We ran r²SCAN+rVV10 on C7H10CuN2O6 (P-1, no. 2) and found that its magnetization M is 0.00 Bohr magnetons per atom. When Ba2LaMnTe5 (Cmc2_1, no. 36) is calculated with r²SCAN+rVV10, the magnetization M is 0.00 Bohr magnetons per atom. We ran DFT-r2SCAN on C2Mn2Sc (Fddd, no. 70) and found that its magnetization M is 0.50 Bohr magnetons per atom. When NH4NaMnP2O7·3H2O (Cc, no. 9) is calculated with r²SCAN+U, the magnetization M is 0.00 Bohr magnetons per atom. We ran DFT-r2SCAN on Sr8CaMg2 (C2/m) and found that its magnetization M is 0.08 Bohr magnetons per atom. We ran DFT-r2SCAN on Fe2Si2Yb (I4/mmm, no. 139) and found that its magnetization M is 0.86 Bohr magnetons per atom. We ran r²SCAN+U on Cl3NPu2 (Iba2, no. 45) and found that its magnetization M is 0.00 Bohr magnetons per atom. We ran r²SCAN+U on Mn4O9P2 (P2_1/c, no. 14) and found that its magnetization M is 0.00 Bohr magnetons per atom.